hafnium(IV) oxide in No. 29, Si_Hf–La_Hf, charge 0, spin 1/2, about C1 symmetry, nucleus: Hf with 7 O at 2.05 to 2.31 Å, 2.16 Å from the atom with the most spin / r2SCAN on HSE06 geometries (remark: a lower, rearranged state exists; the electron may be partly the host's own; the isotropic part lacks core polarization) / isotropic component of the ¹⁷⁷Hf hyperfine tensor -5.27 MHz / ¹⁷⁷Hf anisotropic hyperfine parameter b (A∥ = a + 2b) 2.11 MHz